Calculated properties

Calculations on Rh(PF3) adsorbed on the Rh(211) surface with rev-vdW-DF2 (remark: some starts fell apart, so it may be short-lived) yield a d_min(Rh_ads-Rh_surf) of 2.58 angstrom, a Rh-P bond length of the adsorbed species of 2.15 angstrom and a F-P bond length of the adsorbed species of 1.58 angstrom.